Computed values

crystal & symmetry & functional & mean Hf Bader volume [Å^3] & mean Ti Bader volume [Å^3] & mean Zn Bader volume [Å^3] \\
\hline
HfTi2Zn3 & P-3m1 & r2SCAN meta-GGA & 16.1 & 12.4 & 18.5 \\